Calculated properties

Formula; Symmetry; System; Method; Remark; Result
step in which adsorbed CH2CHCH2 and adsorbed O react to give adsorbed CH2CHCH and adsorbed OH on Pt(111); -; -; RPBE//rev-vdW-DF2; -; activation barrier from reactants adsorbed at infinite separation 1.47 eV
amorphous In-Ga-Zn oxide (In:Ga:Zn = 1:2:1); -; "O atom (bonded to 2 Ga; 3.14 Å from the defect) at an O vacancy (charge 0; the missing O was bonded to 1 In and 2 Zn; nearest metals Zn at 1.6 Å, In at 1.6 Å, Zn at 1.9 Å, Ga at 3.4 Å and Ga at 3.6 Å)"; LAK on r²SCAN geometries; "such values missed their lab check; a learned potential made the glass"; electric quadrupole coupling constant C_Q of the O-17 nucleus 3.84 MHz
amorphous-phase InGaZnO4; -; "Zn atom (with a share of the trapped electrons; neighbours O at 1.94, 2.01 and 2.20 Å; nearest metal In at 2.65 Å; 1.89 Å from the defect) at an O vacancy holding one H (charge -1; as H on metal; the missing O was bonded to 2 In, 1 Ga and 1 Zn; nearest metals In at 1.8 Å, Zn at 1.9 Å, Ga at 2.3 Å, In at 2.6 Å and Zn at 3.0 Å)"; LAK ΔSCF on r²SCAN geometries; "not checked against measurements; a learned potential made the glass; it may ionize in a larger cell; metals trap two of the electrons, and in HSE06 such forms are almost never as stable as charge +1; without the cell's charged background, about 0.2 eV higher per unit of positive charge"; zinc 2p core-level binding energy minus its mean value in the film without defects -0.36 eV
fluorine-terminated m-HfO2(001) with a bridging F density of 7.6 nm⁻²; -; "F atom (in C4F5; bonded to C; one of 4 alike) of reacted hexafluorobutadiene (split into C4F5 (on Hf and O) and F (on Hf)), at a coverage of 0.95/nm²"; r²SCAN on r²SCAN+rVV10 geometries; "one of several forms of this termination; the surface is metastable, as it has a lower form; other products may be lower"; "net Bader charge of the fluorine atom in the ground state -0.65 e; final-state partial charge on F from Bader analysis, including the charge of the core hole 0.07 e; number of electrons gained by the adsorbate on core-hole formation from Bader analysis, which overestimates the charge transfer 0.21; initial-state F 1s CLS range over like atoms (max − min) 0.21 eV"
gallium nitride GaN; -; Cd at the Ga position complexed with Ca at the Ga position (Cd_Ga–Ca_Ga), charge -1, spin 1/2, about Cs symmetry, nucleus: Ga with 4 N at 1.94 to 1.96 Å, 3.34 Å from the atom with the most spin; r²SCAN on HSE06 geometries; -; "⁶⁹Ga quadrupolar coupling constant CQ 3.96 MHz; site spin magnetisation (Voronoi-cell integration) -0.002 electrons"
aluminum nitride AlN; -; Co at the Al position (Co_Al), charge -2, spin 1, about C1 symmetry, nucleus: Al with 4 N at 1.81 to 1.94 Å, 3.01 Å from the atom with the most spin; HSE06; -; "²⁷Al quadrupolar coupling constant -8.13 MHz; asymmetry parameter η 0.60; site spin magnetisation (Voronoi-cell integration) -0.004 electrons"
gaseous MoO2Cl(OMe); -; name: chloro(methoxo)dioxomolybdenum; binary-encounter-Bethe (BEB) theory on G0W0 levels//ωB97X-D3(BJ); not checked against measurements; "peak electron-impact total ionization cross section (TICS) 14.9 Å²; position of the maximum in the electron ionisation cross-section 86 eV"
vitreous MgSiO3; -; one Ne atom, site of lowest insertion energy in one supercell, nearest atom of the unperturbed glass 2.51 Å from its center, tightest contact Ne–O 2.68 Å, thermal motion neglected; r²SCAN+rVV10; a learned potential made the glass; "maximum guest harmonic frequency in the frozen-host approximation 160 cm^-1; 2nd largest harmonic wavenumber of the guest species with the host immobilized 110 cm^-1; ω_harm of the guest (3rd highest mode, fixed host) 60 cm^-1"
the reaction RhCp(CO)2* + H* → Rh(CO)2* + CpH* on Rh(111); -; -; harmonic transition-state theory on rev-vdW-DF2; "this method missed its lab check on barriers; a ligand is bound by another atom than usual; the path may rise further; only an estimate, as no saddle converged"; log10 of the site-normalized backward rate constant in s⁻¹ at unit coverages, 300 °C 8.8
β-Si3N4(0001) with respective NH2 and NH surface densities of 6.0 and 6.0 nm⁻²; -; "reaction N-Zr(NEtMe)3* + N2H4 → N-Zr(NEtMe)2(NHNH2)* + HNEtMe (co-reactant's ligand exchange; following N-H* + Zr(NEtMe)4 → N-Zr(NEtMe)3* + HNEtMe; the grafted Zr is bonded to one NH and one NH2 of the surface), 1.50 nm² supercell"; HSE06-D3(BJ)//r²SCAN+rVV10; "not checked against measurements; includes a rearrangement of the surface"; adsorption energy prior to reaction (negative values indicate binding) -0.80 eV
cubic RuAl intermetallic; Pm-3m, cubic; solute Os atoms, chemical potentials bounded by the elemental phases or spontaneous vacancy formation, competing compounds not considered; optB86b-vdW on r²SCAN geometries; "the same calculation in r2SCAN missed its lab check; this route is in doubt"; "Ru-rich equilibrium activation enthalpy of diffusion via V_Al, with its most stable site as the zero of energy 6.29 eV; activation energy for Al-vacancy-mediated diffusion at equilibrium under Al-rich conditions, referenced to the most stable site 10.07 eV"
O-capped TiN(111), 1 ML O at next-layer N sites, H on one O in three; -; "band of the O-H stretch of hydrogen-bonded OH bonded to three Ti (the higher in wavenumber of 2 such; one mode per cell) at the reacting site after the step O-H* + MoO2Cl2 → O-MoO2Cl* + HCl, cell area 0.9 nm²"; PBEsol; "an idealized termination; the product may have lower forms"; average length of the stretching bonds 0.996 Å